Simulation summary

Calculations on the Ca-La-Ag compound Ca2LaAg2 [P4/mbm, no. 127] with r2SCAN yield a volume of 29.4 Å^3/atom.

With r2SCAN, we obtain for Zr2TaNbB4 [Pmm2] a volume of 12.4 Å^3/atom.

Calculations on the yttrium hafnium tantalum oxide YHfTaO6 [P-1, no. 2] with r2SCAN yield a volume of 11.5 Å^3/atom.

With r2SCAN, we obtain for the Ti-Fe-Co-Sn compound TiFeCoSn [R-3m, no. 166] a volume of 14.1 Å^3/atom.